Simulation summary

PET-OMAD-S (machine-learned potential) predicts that WNi2Si3 (space group Pmc21) (+0.75% biaxial strain in the (100) plane) has a volume of 12.8 Å³ per atom.

SCAN gives Sn2GeSiN4 (space group I-42m) a calculated band gap E$_g$ of 0.00 eV.

PBEsol gives monoclinic gallium antimonate (GaSbO$_4$) (space group C2/m) (shear strain of +1.5% between the [010] and [001] directions) a conduction-band effective mass of 0.22 m_0.

SOGGA11 predicts that Nb5Te4 (space group I4/m) has a calculated band gap E$_g$ of 0.00 eV.

PBEsol+U predicts that spinel lithium orthomolybdate has a Voigt–Reuss–Hill shear modulus of 37.79 GPa, a Young's modulus (Voigt–Reuss–Hill average) of 96.32 GPa, an elastic modulus C$_{11}$ of 105.4 GPa, an elastic modulus C$_{12}$ of 54.01 GPa and an elastic modulus C$_{44}$ of 48.94 GPa.

PBEsol gives rhombohedral Zr$_2$IrCo (space group R$\bar{3}$m) (cell parameters taken from Ti$_2$IrCo) a magnetization M of 0.00 μB/atom.

WC gives tetragonal In$_5$GaP$_2$As$_4$ (space group P4mm) (at 3 gigapascals) a near-Fermi-level density of states (DOS, window half-width ≈ 0.4 eV) of 0.468 states/eV per atom.

CHGNet 0.3.0 (machine-learned potential) gives Hf2Ti4NiSb (space group Pm) (-1.6% biaxial strain in the (100) plane) a total energy per atom referenced to zero strain of 6.382 meV atom⁻¹ and a mean in-plane stress (negative in compression) of -3.519 GPa.

HSE12s predicts that Pb3MoO6 (space group C2/m) (-1% biaxial strain in the (001) plane) has an optical absorption threshold at 10 per micron of 3.114 eV, a R(589 nm) of 22.75 %, a RI at 589 nm of 2.824, an extinction coefficient k at 589 nm of 0.000, a RI at 193 nm of 2.038 and an extinction coefficient k at 193 nm of 1.464.

TM gives Ti3MoRu3Co (space group P4mm) (+3% biaxial strain in the (100) plane) a magnetization M of 0.21 μB/atom.

rigid-ion Morse (force field) gives cubic Ca$_3$GeO$_5$ (space group P$\bar{4}$3m) (-0.5% (001) biaxial strain) a volume of 14.8 Å³ per atom.

sX-LDA predicts that Sn2ZnCdTe4 (space group P3m1) (+2% biaxial strain in the (0001) plane) has a calculated minimum direct band gap of 0.604 eV.

HSE06 predicts that orthorhombic Nb$_2$Cr$_2$CN$_2$ (space group Imm2) has an E$_f$ of -0.54 eV per atom.

r2SCAN predicts that monoclinic Ti$_5$Pt$_3$Ni$_2$Ge$_5$ (space group C2) (at 10 gigapascals) has a calculated minimum direct band gap of 0.981 eV.

r2SCAN-L predicts that Nb3GaC2 (space group P63/mmc) (remark: doubtful: it includes the strain energy of another functional's geometry) has an E$_f$ of -0.64 eV per atom.

HSE06 predicts that rhombohedral Mg$_2$Cd$_2$S$_3$Se (space group R3m) has an E$_f$ of -1.12 eV per atom.